Calculated properties

At the LC-ωPBE-D3(BJ)/SMD//B3LYP-D4 with no outer waters level, the aqueous conversion of [Ta(C6H4O2)2(OH)(H2O)2] (pentagonal bipyramidal, singlet, ligand bound by 4 phenolic O) to [Ta(C6H4O2)2(OH)(H2O)] (octahedral, singlet, ligand bound by 4 phenolic O) (balanced by liquid water; ligand, in any protonation state: catecholate) (remark: not checked against measurements) shows a standard free energy change ΔG° at 25 °C of -8.5 kJ mol⁻¹.
At the r2SCAN+rVV10 level, the reaction [C6H17NSi2]H* + Hf(NMe2)4 → [C6H17NSi2]Hf(NMe2)3* + HNMe2 (Hf(NMe2)4 = tetrakis(dimethylamido)hafnium) at a full inhibitor layer of hexamethyldisilazane (bound by SiMe3(NHSiMe3) → Si2C6H18N* + ½ H2; 2.0 per nm²) on bare W(110) surface (1.48 nm² of surface per supercell) (remark: not checked against measurements) shows a ΔE‡ relative to the separated reactants of 0.13 eV, an activation barrier relative to the adsorbed state of 0.79 eV, a ΔE_rxn (separated reactants → adsorbed products) of -0.75 eV and a reaction energy from the separated reactants to the separated products of -0.51 eV.
According to r2SCAN+rVV10, single copper atom on free-standing graphene with a C monovacancy under a 6% biaxial tensile strain (at its adsorption site) has a net Bader charge of Cu of 0.68 e, a Hirshfeld moment on Cu of 0.81 μB, a spin moment of the whole cell (N↑ − N↓) of 3 μB and a d_min(Cu–C) of 1.87 angstrom.
According to LAK ΔSCF on r2SCAN geometries, an O atom (of a hydroxyl; neighbours In at 2.18 Å (which has 6 O), In at 2.23 Å (6 O); H at 0.992 Å; 0.99 Å from the defect) at interstitial H (charge -1; as a hydroxyl; nearest metals Zn at 2.6 Å, In at 2.6 Å, In at 2.7 Å, Ga at 3.0 Å and In at 3.4 Å) in InGaZnO4 (amorphous, quench rate = 270 K/ps) (remark: a learned potential made the glass; metals trap two of the electrons, and in HSE06 such forms are almost never as stable as charge +1; without the cell's charged background, about 0.2 eV higher per unit of positive charge) has an oxygen 1s core-level binding energy minus its mean value in the film without defects of 0.38 eV.
According to PBE0-D3(BJ)//ωB97X-D3(BJ), the gas-phase EI fragmentation GeH2(PH3) + e⁻ → [GeH(PH3)]⁺ + H + 2e⁻ (remark: not checked against measurements) has a 0 K thermochemical threshold energy of 9.63 eV.
At the PBEsol on r2SCAN+rVV10 geometries level, a (101) superlattice of rutile TiO2 and HfO2 (1 and 1 cation planes in turn, stress-free, space group Pc, the ideal rutile cell's axes) (remark: not checked against measurements) shows a ⟨Z*aa⟩ of O of -2.75 e, a mean Born charge of oxygen in the b direction of -2.85 e and a mean Born effective charge Z*cc of O of -3.33 e.
According to PBEsol, Ru at the Ir/TiN coincidence phase boundary with (111) planes facing each other and Ti-terminated TiN (area per solute 1.02 nm², supercell with 16:13 surface cells, rotation angle 13.9°, in-plane strains in TiN of 0.8% and 0.8%) (remark: the same calculation in r2SCAN missed its lab check; an idealized interface, with no sites tried inside the TiN; the conductor would break within itself first) has a Rice-Wang strengthening energy per solute atom (positive = strengthening, negative = embrittling), solute remaining on the Ir surface of -0.11 eV.
According to ωB97M-V/SMD//B3LYP-D4, the aqueous cleavage of the Si-O bond of SiF3-OSO2OH (a cluster model of SiO2 in sulfuric acid) by water (helped by H3PO4) (3 further explicit waters, etchant at 1 mol/L, associative path) (remark: this method missed its lab check; a lower path may exist) has a contribution of the gas-phase electronic energy to Δ‡G at T = 25 °C of 43.7 kJ mol⁻¹, a contribution of implicit solvation to the free energy of activation at 25 °C of -4.1 kJ mol⁻¹, a ΔZPVE term in ΔG‡ (25 °C) of -5.7 kJ mol⁻¹, a thermal enthalpy contribution to the Gibbs free energy of activation at 25 °C of 2.7 kJ mol⁻¹ and an entropic barrier −TΔS‡ at 25 °C of -6.7 kJ mol⁻¹.
According to r2SCAN+rVV10, adsorbed In cluster of size n = 5 on Ru(0001) (best structure from the search, no reaction with the substrate) (remark: this method missed its lab check; a larger cell may hold a lower, longer shape) has a cohesive energy per atom of the adsorbed cluster, including its bonding to the surface, vs. free atoms (positive = bound) of 3.65 eV and an energy required to break up into separate 3- and 2-atom clusters on the surface of 0.29 eV.
According to r2SCAN+rVV10, the etch step *TiF2 + *F → TiF3(g) (the Ti is an adatom, and takes F from the terrace) on Ti(0001) whose terrace holds 3.4 F atoms per nm² (periodic surface cell, 1.19 nm² in area) (remark: not checked against measurements; r2SCAN+rVV10's magnetism here may be an artefact) has an E_rxn to the adsorbed product state of 0.58 eV and a ΔE_rxn with the product adsorbed in its lowest-energy form found of 0.51 eV.
According to r2SCAN with HSE06 band edges, substitutional gadolinium on the yttrium site in C-type Y2O3 (24d Wyckoff site with 6 oxygen neighbors, average site–O distance 2.28 Å) (remark: a further charge may be stable) has an only stable charge state of 0.00 e.
According to rev-vdW-DF2, the O-transfer step from adsorbed CHCHO to the Ir(111) surface, CHCHO* → C2H2* + O* (remark: not checked against measurements) has a reaction energy for separately adsorbed reactants and products of -0.07 eV.
At the PBEsol ΔSCF on HSE06 geometries level, a Si atom (bonded to 4 Si at 2.39 to 2.55 Å; 0.8 Å from the defect's centre; 4.2 Å into the Si from the interface) at a Si vacancy (charge -1; spin moment 1 μB; 4.8 Å into the Si from the interface) in a stack of atomistic model 3 of SiO2 on the (001) surface of silicon (remark: atoms' shifts narrowly missed their lab check; one small model of the interface; atoms move off their sites; the frozen core made Si's shifts 12% too large in test molecules) shows a Si 2p binding energy shift due to initial-state effects, relative to the line averaged over the silicon interior before the defect is introduced of 0.31 eV and a total minus initial-state Si 2p binding energy shift, both relative to the interior average of the defect-free Si of -0.22 eV.
At the r2SCAN level, an O atom (bonded to 2 In and 1 Ga; 3.85 Å from the defect) at interstitial H (charge -1; as a hydroxyl; nearest metals In at 2.4 Å, In at 2.5 Å, In at 2.6 Å, In at 2.9 Å and In at 3.1 Å) in amorphous phase of In-Ga-Zn-O with 10:1:1 cation stoichiometry (remark: such values missed their lab check; a learned potential made the glass; it may ionize in a larger cell; metals trap two of the electrons, and in HSE06 such forms are almost never as stable as charge +1) shows a nuclear quadrupole coupling constant C_Q of ¹⁷O of 5.58 MHz and a ηQ of 0.49.
At the optB88-vdW//rev-vdW-DF2 level, the (210) surface of IrAl (Pm-3m) (outer planes as cut: Ir/Al/Ir/Al at depths of 0.0/0.7/1.3/2.0 Å) (remark: not checked against measurements) shows a surface energy (at mid-range chemical potentials) of 2.6 J m⁻².
At the scalar-relativistic MP2 level, a two-atom system of uncharged Zn and Sr in free space (lowest-energy state found, with respect to the isolated atoms) (remark: not checked against measurements; less sure, as one determinant describes the pair poorly) shows a potential energy of interaction with the atoms 1.3 Å apart of 38.65 eV, a potential energy of interaction with the atoms 1.4 Å apart of 27.09 eV, a potential energy of interaction with the atoms 1.5 Å apart of 19.52 eV and a potential energy of interaction with the atoms 1.6 Å apart of 14.45 eV.